{"compound": "trigonal Ga3N2P", "space_group": "P3m1", "system": "(11-20) face, film thickness 5.1 Å", "method": "r2SCAN meta-GGA", "electron affinity [eV]": 4.28}
{"compound": "rhombohedral ordered ZnS0.5Te0.5", "space_group": "R3m", "system": "(11-20) face, film thickness 8.1 Å", "method": "DFT (PBEsol)", "electron affinity [eV]": 3.61}
{"compound": "ZnSe", "space_group": "R3m", "system": "(11-20) surface, 4.0 Å film", "method": "r2SCAN meta-GGA", "electron affinity [eV]": 3.04, "expt.": "ZnSe (F-43m): electron affinity 4.09 eV (300 K)"}
{"compound": "CuIrS2", "space_group": "P21/m", "system": "(010) surface, 12.5 Å film", "method": "HSE06 hybrid DFT", "electron affinity [eV]": 4.63}
{"compound": "TlSe-type TlInTe2", "system": "(101) face, film thickness 8.1 Å", "method": "HSE06 hybrid DFT", "electron affinity [eV]": 3.72}
{"compound": "4H-AgI", "system": "two-dimensional crystal, 3 layers thick", "method": "r2SCAN+D3(BJ)", "electron affinity [eV]": 3.83}
{"compound": "cubic Cs2NaFeCl6", "system": "(110) face, film thickness 14.5 Å", "method": "HISS", "electron affinity [eV]": 4.51}
{"compound": "orthorhombic Ca2MgAsSb", "space_group": "Cmc2_1", "system": "(100) face, film thickness 6.6 Å", "method": "r2SCAN meta-GGA", "electron affinity [eV]": 3.30}
{"compound": "Ba2CaB2S6", "space_group": "C2/m", "system": "(100) surface, 14.9 Å film", "method": "DFT (PBEsol)", "electron affinity [eV]": 2.39}
{"compound": "K2CuCoH6", "system": "(11-20) film, about 11 Å thick (on the ordered crystal's own axes), with Cl for the outermost H", "method": "DFT-LDA", "electron affinity [eV]": 4.87}
{"compound": "MnC2O6", "space_group": "R-3", "system": "sheet, 1 layer", "method": "HSE06 hybrid DFT", "electron affinity [eV]": 5.66}
{"compound": "hexagonal SnAt2", "space_group": "P6_3mc", "system": "two-dimensional crystal, 2 layers thick", "method": "rVV10", "electron affinity [eV]": 4.21}